First-principles data

compound; system; method; remark; distance from the film's outermost cations to the electrode's first plane [Å]; buckling of the electrode's first plane [Å]; Bader charge of the nearer half of the electrode [e/nm²]; mean Bader charge of the film's outermost O [e]; greatest height of the film's O beyond its outermost cations [Å]
orthorhombic (Pca2_1) Hf0.5Zr0.5O2(001) ferroelectric capacitor with Mo(110) electrodes at zero bias; 8 cation planes thick, ordered alloy, bcc Mo strained to fit the film, abrupt single-domain model, polarization counted from cubic fluorite, with Ti in place of the metal of the electrode's first plane at its top interface, polarized toward the top interface, at the interface that the polarization points toward; r2SCAN+rVV10; "not checked against measurements; the film reconstructed here"; 2.58; 0.49; 5.69; -1.40; 1.47